Calculated properties

Within r²SCAN, germanium-doped AlSb (F-43m) with a dopant concentration of 2.7×10²⁰ atoms/cm³ (1.56% of the aluminum replaced) (periodic dopant array, charge state q = 0, cell fixed to the undoped r2SCAN+rVV10 lattice, no SOC) (remark: not checked against measurements) is found to have an energy of the conduction valley at L relative to the band edge (undoped host) of 0.229 eV, a change on doping in the energy of the conduction valley at L relative to the band edge of 0.001 eV, an energy of the conduction valley at Γ relative to the band edge (undoped host) of 0.626 eV and a change on doping in the energy of the conduction valley at Γ relative to the band edge of -0.005 eV.